Calculated properties

Within r²SCAN+U, FeGaRh$_2$O$_6$ (iron gallium rhodium oxide) (R3, no. 146) is found to have a ΔH$_f$ of -1.45 eV/atom. Within DFT-r2SCAN, RbMn$_8$As$_4$Te$_2$ (I4/mmm, no. 139) is found to have an atomic volume of 23.7 Å^3/atom. In$_3$TaS$_2$ (indium tantalum sulfide) (R3m, no. 160) was studied in r²SCAN+rVV10, where its intermediate principal plasma energy normalized to the largest equals 1, its integrated solar absorptance A$_{sol}$ of an optically flat surface equals 28 %, its T$_{vis}$ (daylight, 10 nm thick film) equals 39 %, its localized surface plasmon resonance quality factor −ε$_1$/ε$_2$ at 633 nm equals 1.14, its reflectivity at 633 nm equals 75 % and its polarization-dependent reflectance difference (633 nm) equals 33 points. Within r²SCAN's bands fitted to HSE06's (with spin-orbit coupling), Ra2HgSn (Fm-3m) (temperature: 600, bands: hse06, carriers: holes, doping: 19) is found to have an electronic band gap used (HSE06 hybrid functional, spin-orbit effects included) of 0.28 eV. In$_2$TiS$_5$ (indium titanium sulfide) (P$\bar{1}$, no. 2) was studied in r²SCAN+rVV10, where its elastic shear modulus equals 23 GPa and its Young's modulus E equals 62 GPa. Within r²SCAN+rVV10, ordered TlIn$_{0.5}$Al$_{0.5}$Te$_2$ (P4/nbm, no. 125) is found to have an elastic shear modulus of 16 GPa and a Young's modulus E of 40 GPa. SbAs$_9$Cl$_{26}$ (P1, no. 1) was studied in G0W0 with the Bethe-Salpeter equation (from r²SCAN), where its calculated optical energy gap from BSE on top of G0W0 equals 2.27 eV, its lowest G₀W₀-BSE excitation energy at Q = 0 equals 2.27 eV and its calculated exciton binding energy included in the optical gap equals 1.33 eV. Within DFT-r2SCAN, tetragonal tungsten bronze K$_{0.6}$Li$_{0.4}$NbO$_3$ (P4bm, no. 100) is found to have a bulk modulus B$_0$ of 119 GPa. AgTaTeO$_6$ (Pna2$_1$, no. 33) was studied in DFT-r2SCAN, where its calculated density equals 7.25 g/cm³, its decomposition energy ΔE$_d$ (compound minus competing phases) equals -27 meV/atom and its atomisation energy per atom equals 5.05 eV/atom. Within DFT-r2SCAN, YAl (Cmcm) is found to have a calculated band gap of 0.00 eV. the Ra-Hg-Sn-Bi compound Ra$_8$Hg$_4$Sn$_3$Bi (P4/mmm, no. 123) was studied in DFT-r2SCAN, where its bulk modulus B$_0$ equals 25 GPa. Within DFT-r2SCAN, a (110) slab of HfNbO₃N (P2₁) is found to have a surface formation energy of 1.56 J m-2.